Calculated properties

When a F atom occupying an O lattice site in α-quartz O₂Si (spin state with total moment 1 μB for defect charge 0 and 0 μB for defect charge -1, metastable form of the defect at charge 0) is calculated with DD-r2SCAN + one-dimensional multiphonon theory with HSE06 coupling (remark: one charge is never the lowest (negative U); it has rearranged away from the named sites; one vibration describes it poorly; near or past the s-wave limit, so it only shows fast capture; such values missed their lab check badly, and real capture can be far faster), the direct multiphonon capture cross-section at 300 K (electron capture at charge 0) is 7.7e-15 cm².
When an As atom occupying a Si lattice site in beta-N₄Si₃ (space group P6₃/m, hexagonal) (total magnetic moment 0 μB for q = +1 and 1 μB for q = 0) is calculated with HSE06 + one-dimensional multiphonon theory (remark: one charge is never the lowest (negative U); such values missed their lab check badly, and real capture can be far faster), the direct multiphonon capture cross-section at 300 K (hole capture at charge 0) is 1.2e-21 cm², the direct multiphonon capture cross-section at 150 K (hole capture at charge 0) is 4.6e-22 cm², the direct multiphonon capture cross-section at 450 K (hole capture at charge 0) is 5.6e-21 cm², the direct multiphonon capture coefficient at 300 K (hole capture at charge 0) is 1.4e-14 cm³/s and the activation energy of the capture cross-section near 300 K (hole capture at charge 0) is 0.07 eV.
We ran HSE06 + one-dimensional multiphonon theory on N at an interstitial site in β-Ga₂O₃ (space group C2/m, monoclinic) (spin state with total moment 1 μB for defect charge 0 and 0 μB for defect charge -1, metastable form of the defect at charge -1) (remark: such values missed their lab check badly, and real capture can be far faster) and found that its direct multiphonon capture cross-section at 300 K (electron capture at charge 0) is 1.4e-18 cm², its direct multiphonon capture cross-section at 150 K (electron capture at charge 0) is 6.4e-20 cm², its direct multiphonon capture cross-section at 450 K (electron capture at charge 0) is 5.6e-18 cm², its direct multiphonon capture coefficient at 300 K (electron capture at charge 0) is 3.1e-11 cm³/s and its activation energy of the capture cross-section near 300 K (electron capture at charge 0) is 0.10 eV.
We ran HISS + one-dimensional multiphonon theory with HSE06 coupling on Al on In's site in bixbyite In2O3 (space group Ia-3) (on the In site with 6 O neighbours at a mean 2.19 Å, net spin 1 μB at charge +1 and 0 μB at charge 0, in a metastable form at charge 0) (remark: the carrier changes its orbital on the way; the host also self-traps holes; from an extrapolated curve; such values missed their lab check badly, and real capture can be far faster) and found that its direct multiphonon capture cross-section at 300 K (hole capture at charge 0) is 3.9e-15 cm².
We ran DD-r2SCAN + one-dimensional multiphonon theory with HSE06 coupling on Os on Ga's site in wurtzite GaN (space group P63mc) (net spin 2 μB at charge +3 and 1 μB at charge +2) (remark: the repulsion is overstated; such values missed their lab check badly, and real capture can be far faster) and found that its direct multiphonon capture cross-section at 300 K (hole capture at charge +2) is 1.7e-20 cm².
When a Si vacancy neighboring Li at an interstitial site in diamond cubic Si (total magnetic moment 3 μB for q = 0 and 2 μB for q = -1) is calculated with HSE06 + one-dimensional multiphonon theory (remark: the spin is unsure; the carrier changes its orbital on the way; from an extrapolated curve; such values missed their lab check badly, and real capture can be far faster), the direct multiphonon capture cross-section at 300 K (electron capture at charge 0) is 1.8e-16 cm², the direct multiphonon capture cross-section at 150 K (electron capture at charge 0) is 4.5e-17 cm², the direct multiphonon capture cross-section at 450 K (electron capture at charge 0) is 3.2e-16 cm², the direct multiphonon capture coefficient at 300 K (electron capture at charge 0) is 3.8e-09 cm³/s and the activation energy of the capture cross-section near 300 K (electron capture at charge 0) is 0.04 eV.
When Be on C's site in 4H-SiC (space group P63mc) (on the quasi-cubic site of C, net spin 0 μB at charge +2 and 1 μB at charge +1, in a metastable form at charge +1) is calculated with DD-r2SCAN + one-dimensional multiphonon theory with HSE06 coupling (remark: it has rearranged away from the named sites; one charge is never the lowest (negative U); from an extrapolated curve; other routes probably dominate; such values missed their lab check badly, and real capture can be far faster), the direct multiphonon capture cross-section at 300 K (electron capture at charge +2) is 1.2e-22 cm².
We ran HISS + one-dimensional multiphonon theory with HSE06 coupling on a vanadium atom occupying a Hf lattice site in baddeleyite-type HfO₂ (total magnetic moment 2 μB for q = -1 and 3 μB for q = -2) (remark: other routes probably dominate; such values missed their lab check badly, and real capture can be far faster) and found that its direct multiphonon capture cross-section at 300 K (electron capture at charge -1) is 1e-18 cm².
We ran HSE06 + one-dimensional multiphonon theory on Au at an interstitial site in α-Al₂O₃ (spin state with total moment 0 μB for defect charge +1 and 1 μB for defect charge 0, metastable form of the defect at charge +1) (remark: one charge is never the lowest (negative U); from an extrapolated curve; other routes probably dominate; such values missed their lab check badly, and real capture can be far faster) and found that its direct multiphonon capture cross-section at 300 K (electron capture at charge +1) is 7e-15 cm², its direct multiphonon capture cross-section at 150 K (electron capture at charge +1) is 5.2e-15 cm², its direct multiphonon capture cross-section at 450 K (electron capture at charge +1) is 1.2e-14 cm², its direct multiphonon capture coefficient at 300 K (electron capture at charge +1) is 1.3e-07 cm³/s and its activation energy of the capture cross-section near 300 K (electron capture at charge +1) is 0.03 eV.
When a Ru atom occupying a Ga lattice site in zincblende AsGa (space group F4̄3m, cubic) (total magnetic moment 0 μB for q = +1 and 1 μB for q = 0) is calculated with HISS + one-dimensional multiphonon theory with HSE06 coupling (remark: other routes probably dominate; such values missed their lab check badly, and real capture can be far faster), the direct multiphonon capture cross-section at 300 K (hole capture at charge 0) is 4.8e-18 cm².
When a Re atom occupying a Ga lattice site in GaInO₄Zn (space group P2/m, monoclinic) (cation-ordered cell, M = 2 μB at charge +2, M = 3 μB at charge +1) is calculated with r2SCAN + one-dimensional multiphonon theory with HSE06 coupling (remark: one charge would lose its carrier to a band; from an extrapolated curve; other routes probably dominate; such values missed their lab check badly, and real capture can be far faster), the direct multiphonon capture cross-section at 300 K (electron capture at charge +2) is 1.7e-19 cm².
When substitutional Ag in diamond-cubic Ge (total magnetic moment 2 μB for q = -1 and 1 μB for q = -2) is calculated with DD-r2SCAN + one-dimensional multiphonon theory with HSE06 coupling (remark: the spin is unsure; from an extrapolated curve; other routes probably dominate; such values missed their lab check badly, and real capture can be far faster), the direct multiphonon capture cross-section at 300 K (electron capture at charge -1) is 5.6e-19 cm².
We ran DD-r2SCAN + one-dimensional multiphonon theory with HSE06 coupling on a S atom occupying an O lattice site in m-O₂Zr (O site in a shell of 3 Zr, mean radius 2.09 Å, charge states 0 and -1 with net moments of 0 μB and 1 μB respectively) (remark: from an extrapolated curve; near or past the s-wave limit, so it only shows fast capture; such values missed their lab check badly, and real capture can be far faster) and found that its direct multiphonon capture cross-section at 300 K (electron capture at charge 0) is 8.4e-14 cm².